Calculated properties

polar orthorhombic (Pca21) Hf0.5Zr0.5O2 with Ho on 12.5% of the cation sites and compensating vacancies on 3.12% of the O sites, stress-free, one quasi-random Hf14Zr14Ho4O62 cell, uniform polarization reversal with oxygen crossing the cation planes, through Pbcm / r2SCAN+rVV10 (remark: 4f levels left out) / volume per cation at the transition state: 33.69 Å^3 / theoretical E$_{gap}$ (at the transition state): 3.71 eV
rutile SnO$_{2}$(110) hydroxylated to 4.7 terminal OH and 4.7 bridging OH per nm², Ga atom (in CH3Ga; bonded to C, and to 4 O of the surface) of the adsorbed product of the step O-H* + O-GaMe2* → (O)2GaMe* + CH4 (earlier: GaMe3 binds at O-H and loses Me as CH4), coverage 0.78 per nm² / r2SCAN ΔSCF on r2SCAN+rVV10 geometries (remark: not checked against measurements; the product may have lower forms) / Ga 2p3/2 binding energy minus that of Ga bonded to 3 C in gaseous trimethylgallium: -0.04 eV / initial-state contribution to the Ga 2p3/2 core-level binding-energy shift relative to Ga bonded to 3 C in gaseous GaMe3: 0.84 eV / final-state relaxation contribution to the Ga 2p3/2 XPS shift relative to Ga bonded to 3 C in the gas-phase GaMe3 molecule: -0.88 eV
amorphous In-Ga oxide (In:Ga = 2:1), O atom (bonded to 3 In at 2.01 to 2.03 Å), defect-free, quenched sample 6 / DFT (r2SCAN) (remark: such values missed their lab check; a learned potential made the glass) / ¹⁷O C_Q: 5.33 MHz / EFG tensor asymmetry: 0.36
the reaction HCl* → Cl* + H* on Si/Ti-terminated Ti5Si3(0001) / rev-vdW-DF2 (remark: the program warned about an electronic state; the saddle is mainly another motion than the bond's breaking) / breaking Cl-H bond distance at the TS: 1.31 angstrom / imaginary frequency of the transition state (magnitude, rigid slab): 162 cm-1 / q$_{Bader}$(ads) at the TS: -0.03 e / ΔZPE‡ (forward): -0.02 eV